Computed values

Task: estimate the r2SCAN+rVV10 result for HfCl4 adsorbed on a full inhibitor layer of butanethiol (bound by BuSH → C4H9S* + ½ H2; 6.1 per nm²), less one molecule per cell, on bare W(110) slab (A = 1.48 nm² per cell) (remark: the reference layer relaxed to a lower form).
Answer: shortest distance from the molecule's Hf to an inhibitor's H 3.09 Å, height of the precursor's Hf above the undisturbed layer's top heavy atom 1.8 Å and net Bader charge of the adsorbed molecule -0.08 e

Q: What does transition-state theory on rev-vdW-DF2//r2SCAN+rVV10 give for the reaction O-H* + Ru(tmm)(CO)3 → O-Ru(CO)3(tmm·H)* (Ru(tmm)(CO)3 = tricarbonyl(trimethylenemethane)ruthenium) on α-cristobalite SiO2(101) with 4.9 Q³ silanols per nm² (10 Pa gas pressure, 1.63 nm² cell) (remark: this method missed its lab check on sticking probabilities; the saddle may be that of another motion)?
A: The Arrhenius activation energy of the reaction from the adsorbed state (250 °C) is 1.04 eV, the log10 of the rate constant of the reaction from the adsorbed state in s⁻¹ (250 °C) is 1.5, the log10 of the reverse rate constant in s⁻¹ (250 °C) is 2.6 and the log10 of the forward rate per site in s⁻¹, ignoring the reverse reaction (250 °C) is -7.3.

Q: What does optB88-vdW//r2SCAN+rVV10 give for the reaction Ru(tmm)(CO)3 → Ru(tmm)(CO)3* (between the inhibitors; Ru(tmm)(CO)3 = tricarbonyl(trimethylenemethane)ruthenium) at a full inhibitor layer of (dimethylamino)dimethyl(octyl)silane (bound by SiMe2(nOct)(NMe2) → SiC12H28N* + ½ H2; 1.9 per nm²) on bare Ru(0001) (1.57 nm² cell) (remark: not checked against measurements; the top may be a constrained point on the way into the layer)?
A: The transition-state energy (relative to the separated reactants) is -0.62 eV and the activation barrier (from the adsorbed state) is 0.56 eV.

Task: estimate the transition-state theory on r2SCAN+rVV10 result for the reaction O-[C3H9Si]* + ZnEt2 → O-ZnEt* + [C3H9Si]Et (ZnEt2 = diethylzinc) at a full inhibitor layer of (dimethylamino)trimethylsilane (bound by SiMe3(NMe2) + H* → SiC3H9* + C2H7N; 2.5 per nm²) on a-HfO2 (6.7 OH/nm²) (10 Pa gas pressure, 1.19 nm² cell) (remark: not checked against measurements; one patch of a glass that a learned potential made; with estimated vibrations).
Answer: log10 of the prefactor of the reaction from the adsorbed state in s⁻¹ (250 °C) 11.0 and log10 of the rate constant of the reaction from the adsorbed state in s⁻¹ (250 °C) -9.3

Task: estimate the rev-vdW-DF2//r2SCAN+rVV10 result for tricarbonyl(trimethylenemethane)ruthenium adsorbed on a full inhibitor layer of octylphosphonic acid (bound by OctPO3H2 → PC8H18O3* + ½ H2; 5.0 per nm²), less one molecule per cell, on bare TiN(100) (1.78 nm² cell) (remark: not checked against measurements; its electronic state is in doubt).
Answer: molecular adsorption energy (negative if bound) -0.44 eV

Task: estimate the r2SCAN+rVV10 result for bis(ethylcyclopentadienyl)ruthenium adsorbed on a full inhibitor layer of (3-aminopropyl)triethoxysilane (bound by APTES → SiC9H22NO3* + H*; 1.7 per nm²) on amorphous Si3N4 with 4.3 NH2 and 4.3 NH per nm² (1.16 nm² cell) (remark: one patch of a glass that a learned potential made; the reference layer relaxed to a lower form; the slab has a lower form).
Answer: shortest distance from the molecule's H to an inhibitor's O 2.30 Å, height of the precursor's Ru above the undisturbed layer's top heavy atom -0.6 Å and net Bader charge of the adsorbed molecule 0.03 e

Task: estimate the transition-state theory on optB88-vdW//r2SCAN+rVV10 result for the reaction [C4H9S]* + Ru(EtCp)(NC4H4) → EtCp* + [C4H9S]Ru(NC4H4) (Ru(EtCp)(NC4H4) = (ethylcyclopentadienyl)(pyrrolyl)ruthenium) at a full inhibitor layer of butanethiol (bound by BuSH → C4H9S* + ½ H2; 6.1 per nm²), less one molecule per cell, on bare Cu(111) slab (10 Pa gas pressure, 1.48 nm² cell) (remark: not checked against measurements; an inhibitor lifts off the surface, over an unknown barrier; an unconfirmed saddle; includes a rearrangement of the surface; the top may be a constrained point on the way into the layer; with estimated vibrations).
Answer: log10 of the net rate per site in s⁻¹, ignoring competing reactions (150 °C) -27.2, log10 of the net rate per site in s⁻¹, ignoring competing reactions (250 °C) -21.1 and log10 of the net rate per site in s⁻¹, ignoring competing reactions (350 °C) -17.1